First-principles data

With r²SCAN with the gap of HSE06, with independent particles, we obtain for stibiotantalite (TaSbO4) a largest principal refractive index at 450 nm of 2.44.